DFT results

Crystal	Symmetry	Method	Remark	ΔE_mix vs. R-3m Sn2Se3 and R-3m Sn2S3 [meV per atom]
ordered Sn2Se1.5S1.5	P2/m	MACE-MPA-0 (machine-learned potential)	doubtful: it includes the strain energy of another functional's geometry	0.081